Calculated properties

NaHf2N3 (P-3m1, trigonal) by HSE06 hybrid DFT → calculated smallest valence-to-conduction band gap at the same k-point 3.812 eV
TaWMo (Amm2, orthorhombic) by r2SCAN meta-GGA → λ_ep 0.212, electron MFP at 300 K 20.54 nm